DFT results

1. wurtzite AlN, (Ga_{Al}–N_{i}) defect complex, charge +2, spin 1/2, about C1 symmetry, nucleus: Al with 5 N at 1.85 to 2.27 Å, 1.94 Å from the atom with the most spin: HSE06 (remark: the isotropic part lacks core polarization) isotropic ²⁷Al hyperfine coupling a 3.81 MHz, axial ²⁷Al hyperfine coupling b (A∥ = a + 2b) 3.47 MHz
2. θ-Al2O3, (V_{O}–V_{O}) defect complex, charge -1, spin 1/2, on the O site with 3 Al at a mean 1.83 Å and the O site with 3 Al at a mean 1.79 Å, about C1 symmetry, nucleus: Al with 4 O at 1.89 to 2.07 Å, with the most spin: HSE06 (remark: the isotropic part lacks core polarization) isotropic ²⁷Al hyperfine coupling a 764 MHz, axial ²⁷Al hyperfine coupling b (A∥ = a + 2b) 18.2 MHz